{"compound": "WTa", "space_group": "Cmmm", "method": "DFT (r2SCAN)", "volume [Å³/atom]": 16.7}